DFT results

crystal	symmetry	case	theory	remark	result
Chevrel-phase SrMo₆Se₈	-	point defect Cr(Mo), substituted fraction x = 1/12	hybrid DFT (HSE06)	doubtful: the cells may differ in a second way, such as a distortion that only some of them made, so their differences needn't come from the stated change	density of states N(E) averaged over approximately EF ± 0.4 eV 0.259 states/eV per atom
Y₇TaIr₆Au₂	I4mm, No. 107	two dopants in close proximity	DFT (PBEsol)	-	density of states N(E) averaged over approximately EF ± 0.4 eV 0.593 states/eV per atom; pair interaction energy (negative = attractive) -0.637 eV
Ba₄Ti₄P₇N	I4̄2m, No. 121	-	DFT (PBEsol)	-	density of states N(E) averaged over approximately EF ± 0.4 eV 0.230 states/eV per atom; energy of mixing ΔE_mix (reference states: BaTiN₂ and BaTiP₂, both in space group P4/nmm) 38.57 meV atom⁻¹
Ti4CoPt3Si4	Pm	-	HISS	-	density of states N(E) averaged over approximately EF ± 0.4 eV 0.339 states/eV per atom
Y₂Co₄GaGe₃	P4̄m2, No. 115	point defect In(Ga), substituted fraction x = 1/4	GAM	-	density of states N(E) averaged over approximately EF ± 0.4 eV 0.814 states/eV per atom
Al2W5	R-3m	-	HSEsol	-	density of states N(E) averaged over approximately EF ± 0.4 eV 0.513 states/eV per atom
CaRuFeP₂	I4̄m2, No. 119	-	DFT (r2SCAN)	-	density of states N(E) averaged over approximately EF ± 0.4 eV 0.403 states/eV per atom
Co₂AlSi₂	P3̄m1, No. 164	point defect In(Al), substituted fraction x = 1/9	DFT (r2SCAN)	-	density of states N(E) averaged over approximately EF ± 0.4 eV 0.327 states/eV per atom
MnPd₆In	P4/mmm, No. 123	-	r²SCAN+rVV10	-	density of states N(E) averaged over approximately EF ± 0.4 eV 0.732 states/eV per atom; spin polarisation in the vicinity of the Fermi level -7.53 %; largest atomic spin magnetic moment 4.201 μ_B
CuHf2Bi3	P-4m2	neutral Bi interstitial, 24-atom cell	hybrid DFT (HSE06)	-	density of states N(E) averaged over approximately EF ± 0.4 eV 0.348 states/eV per atom
Pt5NiGe4	Amm2	neutral Pt vacancy (site 3 of 3), 30-atom cell	r²SCAN+SOC	-	density of states N(E) averaged over approximately EF ± 0.4 eV 0.389 states/eV per atom
VZnCd₂Ga₃	C2/m, No. 12	-	DFT (r2SCAN)	-	density of states N(E) averaged over approximately EF ± 0.4 eV 0.347 states/eV per atom; Voigt–Reuss–Hill shear modulus 50.54 GPa; isotropic Young's modulus in the Voigt–Reuss–Hill (VRH) scheme 128.0 GPa; Poisson's ratio (Voigt–Reuss–Hill average) 0.267; aggregate compressional wave velocity VP 4.638 km/s; vt (polycrystal) 2.616 km/s
Zr₅TiGa₂C₂	Amm2, No. 38	-	DFT (r2SCAN)	-	density of states N(E) averaged over approximately EF ± 0.4 eV 0.649 states/eV per atom; energy of mixing ΔE_mix (reference states: Ti₃GaC and Zr₃GaC, both in space group Cmcm) 22.79 meV atom⁻¹
MgPt₂Zn₂Ga₂	R3̄m, No. 166	neutral point defect Hᵢ, 28-atom host supercell	optB88-vdW	-	density of states N(E) averaged over approximately EF ± 0.4 eV 0.279 states/eV per atom
La₄Au₃Ag	Pm, No. 6	point defect Hf(La) (site 4 of 4), substituted fraction x = 1/16	r²SCAN+SOC	-	density of states N(E) averaged over approximately EF ± 0.4 eV 0.822 states/eV per atom
Ta₃Sn	P4/mmm, No. 123	neutral point defect Ta(Sn), 32-atom host supercell	DFT (r2SCAN)	-	density of states N(E) averaged over approximately EF ± 0.4 eV 0.636 states/eV per atom